Calculated properties

With r²SCAN+U, we obtain for NaV3O7 (Pmn21) a density of 3.47 g/cm³ and an energy above competing phases of 31 meV/atom.
With r2SCAN meta-GGA, we obtain for orthorhombic Cr2SiB2 (Cmmm, No. 65) a density of 5.83 g/cm³, an energy above competing phases of 31 meV/atom, a cohesive energy of 5.11 eV/atom and a states at Fermi level of 0.29 per eV per atom.
With r²SCAN+rVV10, we obtain for tetragonal ZnInAlSe4 (I-4, No. 82) a density of 4.87 g/cm³, an energy above competing phases of -1 meV/atom and a cohesive energy of 3.55 eV/atom.
With r2SCAN meta-GGA, we obtain for monoclinic Zn3Ta2O8 (C2/c, No. 15) a density of 7.16 g/cm³, an energy above competing phases of -1 meV/atom and a cohesive energy of 5.75 eV/atom.
Calculations on monoclinic InSn3Bi (P21/m, No. 11) with r²SCAN+rVV10 yield a density of 7.84 g/cm³, an energy above competing phases of 130 meV/atom, a cohesive energy of 3.00 eV/atom and a states at Fermi level of 0.46 per eV per atom.
Calculations on orthorhombic Sr2Ga3 (Cmcm, No. 63) with r²SCAN+rVV10 yield a density of 4.65 g/cm³, an energy above competing phases of 10 meV/atom, a cohesive energy of 3.15 eV/atom and a states at Fermi level of 0.49 per eV per atom.
With r2SCAN meta-GGA, we obtain for cubic PdAg7 (Fm-3m, No. 225) a density of 10.58 g/cm³, an energy above competing phases of 0 meV/atom, a cohesive energy of 3.06 eV/atom and a states at Fermi level of 0.22 per eV per atom.
Calculations on monoclinic AgCr3O8 (C2/m, No. 12) with r²SCAN+U+rVV10 yield a density of 4.19 g/cm³ and an energy above competing phases of 6 meV/atom.
With r²SCAN+rVV10, we obtain for monoclinic Er4CdS7 (Cm, No. 8) a density of 6.42 g/cm³ and an energy above competing phases of 29 meV/atom. In experiments on Er4CdS7 (monoclinic, C2/m), the density is 6.45 g/cm³ (pycnometric).
With r2SCAN meta-GGA, we obtain for rhombohedral InZr4Te8 (R-3m, No. 166) a density of 5.56 g/cm³, an energy above competing phases of 12 meV/atom, a cohesive energy of 4.31 eV/atom and a states at Fermi level of 0.39 per eV per atom.
Calculations on monoclinic Cu2Ta4O11 (C2/c, No. 15) with r2SCAN meta-GGA yield a density of 8.17 g/cm³, an energy above competing phases of 36 meV/atom and a cohesive energy of 6.77 eV/atom.
Calculations on orthorhombic LiAlSe2 (Pna21, No. 33) with r2SCAN meta-GGA yield a density of 3.42 g/cm³, an energy above competing phases of -101 meV/atom and a cohesive energy of 3.82 eV/atom.
With r2SCAN meta-GGA, we obtain for ilmenite-type MnGeO3 (R-3) a density of 5.58 g/cm³, an energy above competing phases of -12 meV/atom and a cohesive energy of 5.00 eV/atom. Measurements on MnGeO3 (orthopyroxene (enstatite type), Pbca) find a density of 4.777 g/cm³ (X-ray lattice constants).
With r2SCAN meta-GGA, we obtain for cubic Ti3InC4 (Pm-3m, No. 221) a density of 5.77 g/cm³, an energy above competing phases of 576 meV/atom, a cohesive energy of 6.02 eV/atom and a states at Fermi level of 0.24 per eV per atom.
Calculations on monoclinic La8Nb7VO32 (P2, No. 3) with r²SCAN+rVV10 yield a density of 5.84 g/cm³, an energy above competing phases of 4 meV/atom and a cohesive energy of 7.14 eV/atom.
With r2SCAN meta-GGA, we obtain for tetragonal CaMg2Au4 (I4/mmm, No. 139) a density of 10.62 g/cm³, an energy above competing phases of 5 meV/atom, a cohesive energy of 3.41 eV/atom and a states at Fermi level of 0.27 per eV per atom.
Calculations on orthorhombic Ca2Si3 (Cmcm, No. 63) with r2SCAN meta-GGA yield a density of 2.51 g/cm³, an energy above competing phases of 42 meV/atom, a cohesive energy of 4.10 eV/atom and a states at Fermi level of 0.42 per eV per atom.
Calculations on hexagonal AcIr3Ga2 (P6/mmm, No. 191) with r2SCAN meta-GGA yield a density of 14.38 g/cm³, an energy above competing phases of -63 meV/atom, a cohesive energy of 5.81 eV/atom and a states at Fermi level of 0.52 per eV per atom.
With r2SCAN meta-GGA, we obtain for orthorhombic Ca3HgO4 (Pmmn, No. 59) a density of 4.86 g/cm³, an energy above competing phases of 149 meV/atom and a cohesive energy of 4.68 eV/atom.
Calculations on hexagonal MgMoN2 (P63/mmc, No. 194) with r²SCAN+rVV10 yield a density of 6.42 g/cm³, an energy above competing phases of -239 meV/atom and a cohesive energy of 5.48 eV/atom.
Calculations on palmierite-type Sr3V2O8 with r²SCAN+rVV10 yield a density of 4.54 g/cm³, an energy above competing phases of -95 meV/atom and a cohesive energy of 6.14 eV/atom.
With rev-vdW-DF2, we obtain for tetragonal HfTe4 (P4/mcc, No. 124) a density of 7.41 g/cm³, an energy above competing phases of 7 meV/atom and a states at Fermi level of 0.25 per eV per atom.
Calculations on tetragonal Hf3Tc2Tl (P4/mmm, No. 123) with r2SCAN meta-GGA yield a density of 13.68 g/cm³, an energy above competing phases of -38 meV/atom and a states at Fermi level of 0.45 per eV per atom.
Calculations on tetragonal Ag2MgSiTe4 (I-42m, No. 121) with r²SCAN+rVV10 yield a density of 5.25 g/cm³, an energy above competing phases of 30 meV/atom and a cohesive energy of 3.17 eV/atom.